Calculated properties

## LiP5 (Amm2)
DFT-r2SCAN results
ρ_calc: 1.93 g/cm^3
cohesive energy (E_coh): 3.26 eV/atom
density of states at the Fermi energy: 0.044 per eV per atom

## La2YFeN4 (Pmmm, no. 47)
DFT-r2SCAN results
ρ_calc: 6.64 g/cm^3
cohesive energy (E_coh): 5.81 eV/atom
density of states at the Fermi energy: 0.022 per eV per atom

## PdPt2In6 (P-3m1, no. 164)
DFT-r2SCAN results
ρ_calc: 10.01 g/cm^3
energy above the convex hull of competing phases: 4 meV/atom
cohesive energy (E_coh): 3.88 eV/atom
density of states at the Fermi energy: 0.37 per eV per atom

## Cs2KVF6 (Fm-3m, no. 225)
r2SCAN+rVV10 results
ρ_calc: 4.33 g/cm^3
energy above the convex hull of competing phases: -52 meV/atom
cohesive energy (E_coh): 4.55 eV/atom
measured: density = 4.2 g/cm³ (elpasolite, powder)

## KNaTe (P6_3mc, no. 186)
DFT-r2SCAN results
ρ_calc: 3.16 g/cm^3
energy above the convex hull of competing phases: 40 meV/atom
cohesive energy (E_coh): 2.57 eV/atom

## Pb2PdMo2Se4 (P-3m1, no. 164)
r2SCAN+rVV10 results
ρ_calc: 8.52 g/cm^3
energy above the convex hull of competing phases: 92 meV/atom
cohesive energy (E_coh): 4.22 eV/atom
density of states at the Fermi energy: 0.28 per eV per atom

## NiCoOF3 (Cm, no. 8)
r2SCAN+U results
ρ_calc: 4.81 g/cm^3
energy above the convex hull of competing phases: 78 meV/atom

## KTlO (R3m, no. 160)
r2SCAN+rVV10 results
ρ_calc: 6.61 g/cm^3
energy above the convex hull of competing phases: 38 meV/atom
cohesive energy (E_coh): 3.13 eV/atom

## Mg2InGa (P4/mmm, no. 123)
DFT-r2SCAN results
ρ_calc: 4.69 g/cm^3
energy above the convex hull of competing phases: 20 meV/atom
cohesive energy (E_coh): 2.30 eV/atom
density of states at the Fermi energy: 0.36 per eV per atom

## Ra2TlN (Cmcm)
r2SCAN+rVV10 results
ρ_calc: 8.67 g/cm^3
energy above the convex hull of competing phases: 73 meV/atom
cohesive energy (E_coh): 3.02 eV/atom
density of states at the Fermi energy: 0.40 per eV per atom

## UCoC2 (P4/nmm, no. 129)
DFT-r2SCAN results
ρ_calc: 12.07 g/cm^3
energy above the convex hull of competing phases: 29 meV/atom
cohesive energy (E_coh): 6.52 eV/atom
density of states at the Fermi energy: 0.58 per eV per atom

## barium zinc oxide (Cmcm, no. 63)
DFT-r2SCAN results
ρ_calc: 5.27 g/cm^3
energy above the convex hull of competing phases: 193 meV/atom
cohesive energy (E_coh): 4.37 eV/atom

## Nb5N7 (Immm, no. 71)
DFT-r2SCAN results
ρ_calc: 6.55 g/cm^3
energy above the convex hull of competing phases: 89 meV/atom
cohesive energy (E_coh): 6.57 eV/atom
density of states at the Fermi energy: 0.29 per eV per atom

## NdNi4In (F-43m, no. 216)
DFT-r2SCAN results
ρ_calc: 9.25 g/cm^3
energy above the convex hull of competing phases: 18 meV/atom
density of states at the Fermi energy: 0.60 per eV per atom

## Na2ZnGeS4 (I-4, no. 82)
DFT-r2SCAN results
ρ_calc: 2.85 g/cm^3
energy above the convex hull of competing phases: 11 meV/atom
cohesive energy (E_coh): 3.40 eV/atom

## CsCd2As2 (I4/mmm)
DFT-r2SCAN results
ρ_calc: 5.67 g/cm^3
energy above the convex hull of competing phases: 71 meV/atom
cohesive energy (E_coh): 2.08 eV/atom
density of states at the Fermi energy: 0.51 per eV per atom

## Rb4AgAu3 (Im-3m)
r2SCAN+rVV10 results
ρ_calc: 6.48 g/cm^3
energy above the convex hull of competing phases: 74 meV/atom
cohesive energy (E_coh): 2.37 eV/atom
density of states at the Fermi energy: 0.02 per eV per atom

## BaPtSi (P2_13, no. 198)
DFT-r2SCAN results
ρ_calc: 8.04 g/cm^3
energy above the convex hull of competing phases: -175 meV/atom
cohesive energy (E_coh): 5.21 eV/atom
density of states at the Fermi energy: 0.21 per eV per atom

## Tl2CaO2 (R-3m, no. 166)
DFT-r2SCAN results
ρ_calc: 8.14 g/cm^3
energy above the convex hull of competing phases: -20 meV/atom

## ScRuSi (P-62m)
r2SCAN+rVV10 results
ρ_calc: 6.32 g/cm^3
energy above the convex hull of competing phases: -95 meV/atom
cohesive energy (E_coh): 6.22 eV/atom
density of states at the Fermi energy: 0.21 per eV per atom

## Li12CaHg (Fm-3c, no. 226)
DFT-r2SCAN results
ρ_calc: 1.75 g/cm^3
energy above the convex hull of competing phases: 29 meV/atom
cohesive energy (E_coh): 1.60 eV/atom
density of states at the Fermi energy: 0.46 per eV per atom

## KIr2Te2 (I4/mmm, no. 139), ISPIN = 1
r2SCAN+rVV10 results
ρ_calc: 9.18 g/cm^3
cohesive energy (E_coh): 4.44 eV/atom
density of states at the Fermi energy: 0.379 per eV per atom

## chalcopyrite lithium indium ditelluride (I-42d, no. 122)
DFT-r2SCAN results
ρ_calc: 4.69 g/cm^3
energy above the convex hull of competing phases: -39 meV/atom
cohesive energy (E_coh): 2.91 eV/atom
measured: density = 4.87 g/cm³ (tetragonal)

## NaI (P63/mmc)
r2SCAN+rVV10 results
ρ_calc: 3.80 g/cm^3
energy above the convex hull of competing phases: 7 meV/atom
cohesive energy (E_coh): 2.76 eV/atom
measured: NaI (Fm-3m): density = 3.67 g/cm³, cohesive energy = 518 kJ/mol (heats of formation)

## PdPb (P6_3/mmc, no. 194)
DFT-r2SCAN results
ρ_calc: 11.83 g/cm^3
energy above the convex hull of competing phases: -14 meV/atom
cohesive energy (E_coh): 3.75 eV/atom
density of states at the Fermi energy: 0.51 per eV per atom

## lithium zinc thiophosphate (I-4, no. 82)
r2SCAN+rVV10 results
ρ_calc: 2.63 g/cm^3
energy above the convex hull of competing phases: -2 meV/atom
cohesive energy (E_coh): 3.52 eV/atom

## RbInH4 (I4_1/a, no. 88)
DFT-PBEsol results
ρ_calc: 3.19 g/cm^3

## Nb2BAs (R3m, no. 160)
DFT-r2SCAN results
ρ_calc: 7.58 g/cm^3
cohesive energy (E_coh): 6.25 eV/atom
density of states at the Fermi energy: 0.145 per eV per atom

## Ca2TiV2F18 (P-1, no. 2)
DFT-r2SCAN results
ρ_calc: 2.94 g/cm^3
energy above the convex hull of competing phases: 10 meV/atom
cohesive energy (E_coh): 4.92 eV/atom

## Nb2PH2 (P-3m1)
DFT-r2SCAN results
ρ_calc: 6.36 g/cm^3
energy above the convex hull of competing phases: 196 meV/atom
cohesive energy (E_coh): 4.59 eV/atom
density of states at the Fermi energy: 0.56 per eV per atom

## M'-LuTaO4 (P2/c)
DFT-r2SCAN results
ρ_calc: 9.77 g/cm^3
energy above the convex hull of competing phases: -64 meV/atom
cohesive energy (E_coh): 7.47 eV/atom
measured: LuTaO4 (phase not stated): density = 9.75 g/cm³

## CaSnO3 (Cmcm)
DFT-r2SCAN results
ρ_calc: 5.64 g/cm^3
cohesive energy (E_coh): 5.24 eV/atom
measured: CaSnO3 (perovskite type, Pnma): density = 5.572 g/cm³ (X-ray cell volume)